Computed values

## Sc3In3Ga2N8 (Cm), neutral N vacancy (site 5 of 8), 48-atom cell, from the pure elements
PET-OMAD-S (machine-learned potential) results
ΔEf: 1.73 eV

## ordered HfAs0.5P0.5 (P6_3/mmc), (11-20) surface, slab thickness = 7.4 Å
HSE06 hybrid DFT results
work function Φ: 4.01 eV

## strontium copper nickel phosphide SrCuNiP2 (I-4m2), substitutional Co impurity at the Ni site, 1-in-5 replacement
r2SCAN+rVV10 results
substitution energy E_sub: 0.58 eV

## Ca-Ni-In compound CaNiIn2, thin film exposing the (001) face, roughly 8 Å in thickness, outermost In sites occupied by Sn
AM05 results
work function Φ: 3.93 eV

## NiAs-type magnesium selenide (P6_3/mmc), (11-20) surface, slab thickness = 11.5 Å
DFT-LDA results
CBM depth below vacuum: 4.03 eV

## Cs2U2HfTiTe10 (P2/m)
GGA-PBEsol results
total magnetic moment per atom: 0.23 μB/atom

## Y-Sc-Cu-Ga compound YScCu2Ga2 (P-3m1), (11-20) surface, slab thickness = 8.5 Å
HSE06 hybrid DFT results
remark: doubtful: it includes the strain energy of another functional's geometry
surface energy per unit area: 1.61 J m-2

## barium platinum sulfide BaPtS6 (P-1), neutral S vacancy (next to 1 Pt and 1 S), 24-atom supercell, referenced to the pure elements
HSE06 hybrid DFT results
remark: doubtful: it includes the strain energy of another functional's geometry
ΔEf: 1.67 eV

## aluminium trichloride, substitutional Sn impurity at the Al site in a sheet, 1-in-8 replacement
DFT-LDA results
theoretical largest energy gap near the Fermi level: 3.159 eV
theoretical energy separation between the highest filled and lowest empty states: 0.238 eV

## Mg-Ir-Ni-Ga compound MgIr4NiGa2 (P4/mmm), neutral Ga vacancy (site 2 of 2), 32-atom supercell, referenced to the pure elements
GGA-PBEsol results
ΔEf: 3.84 eV

## NbIr2Rh (P4/mmm), Ta substituting for Nb, 25% Ta
WC results
remark: doubtful: the k-mesh, or the interpolation on it, may be too coarse
near-Fermi-level density of states (DOS, window half-width ≈ 0.4 eV): 0.462 states/eV per atom

## thallium iodate (R3m), neutral Tl vacancy, 45-atom supercell, referenced to the pure elements
r2SCAN+rVV10 results
remark: doubtful: a missing or small moment may come from starting with too little spin, or none
ΔEf: 3.07 eV